We ran HSE06 on Cu2 Li2 O6 Po1 (C2/m) and found that its theoretical min. direct gap is 2.29 eV and its theoretical energy gap including spin-orbit interaction is 2.28 eV.
When Pu1 Rb1 S4 (P4/nbm) is calculated with r2SCAN, the theoretical min. direct gap is 0.45 eV and the theoretical energy gap including spin-orbit interaction is 0.17 eV.
When Rb3CoRh2S6 (C2/m) is calculated with HSE06, the theoretical min. direct gap is 2.42 eV and the theoretical energy gap including spin-orbit interaction is 2.33 eV.
We ran HSE06 on FeC2O4·2H2O (C2/c) and found that its theoretical min. direct gap is 2.84 eV.
When Pb5 Se1 Te4 (I4/mmm) is calculated with HSE06, the theoretical min. direct gap is 0.86 eV, the theoretical energy gap including spin-orbit interaction is 0.11 eV and the theoretical direct gap Eg,dir with spin-orbit coupling included is 0.11 eV.
We ran HSE06 on Bi1 Cl8 Mn2 Rb1 (P-1) and found that its theoretical min. direct gap is 4.09 eV and its theoretical energy gap including spin-orbit interaction is 3.19 eV.
When C26H18Cl6FeN10S2 (P-1) is calculated with HSE06, the theoretical min. direct gap is 2.59 eV and the theoretical energy gap including spin-orbit interaction is 2.58 eV.
We ran r2SCAN on Re6 S11 Sr2 (R-3c) and found that its theoretical min. direct gap is 1.71 eV and its theoretical energy gap including spin-orbit interaction is 1.51 eV.